Simulation summary

crystal; space group; case; method; remark; result
nitrogen substituting for oxygen in amorphous indium gallium zinc oxide (In:Ga:Zn = 4:2:3); -; charge 0, with N bonded to Zn at 2.00 Å, In at 2.17 Å, In at 2.20 Å, In at 2.36 Å; r2SCAN meta-GGA; a learned potential made the glass; Bader charge of that N -1.19 e
wurtzite InN; P63mc; O on N's site, charge +1, no free-carrier scattering, 1e20 defects/cm³; HSE06 (partly with r2SCAN force constants) + T-matrix and Boltzmann transport; "the same calculation in r2SCAN missed its lab check on dopants that give free carriers; the defect's scattering is probably a little low"; "mean phonon-defect scattering rate from the force-constant change alone (0.5 THz) 0.0010 ns⁻¹; mean phonon-defect scattering rate from the force-constant change alone (1 THz) 0.024 ns⁻¹; mean phonon-defect scattering rate from the force-constant change alone (1.5 THz) 0.16 ns⁻¹; mean phonon-defect scattering rate from the force-constant change alone (2 THz) 0.72 ns⁻¹; mean phonon-defect scattering rate from the force-constant change alone (3 THz) 10 ns⁻¹; mean phonon-defect scattering rate from the force-constant change alone (4 THz) 8.6 ns⁻¹"
polar orthorhombic (Pca21) HfO2 with Co on 3.12% of the cation sites and compensating vacancies on 1.56% of the O sites; -; stress-free, one quasi-random Hf31CoO63 cell, uniform polarization reversal through the tetragonal structure; r2SCAN+rVV10; not checked against measurements; "switching barrier 67.1 meV per formula unit; energy of the reversed state relative to the start, with the dopants left in place 9.9 meV per formula unit; spontaneous polarization (half the charge switched along c) 50.2 μC/cm²"
the gas-phase dissociative ionization e⁻ + NF2Cl → NF2 + Cl⁺ + 2 e⁻; -; -; PBE0-D3(BJ)//ωB97X-D3(BJ); not checked against measurements; thermochemical threshold energy at 0 K 14.39 eV